Computed values

formula  symmetry  case  theory  remark  result
SrMg₄Ga(100) surface  Cmcm  outermost layer SrMg₄Ga, subsurface SrMg₄Ga  r²SCAN  -  vacuum work function 3.45 eV
TiSnO3  P21/m  Nd on Sn's site  r2SCAN+rVV10 with HSE06 band edges  further charges may be stable; 4f levels left out  transition level ε(0/+) measured from the VBM 2.45 eV; transition level ε(0/+) measured down from the CBM 0.63 eV
Mg₆TiO₈  Fm-3m  Tm_Mg defect  r2SCAN with HSE06 band edges  4f levels left out  transition level ε(0/+) measured from the VBM 4.60 eV; transition level ε(0/+) measured down from the CBM 0.87 eV
CuCr₂Se₄  Fd-3m  paired Cr-on-Cu and Cu-on-Cr antisites, charge: 0  r²SCAN  -  formation energy of a close antisite pair 1.81 eV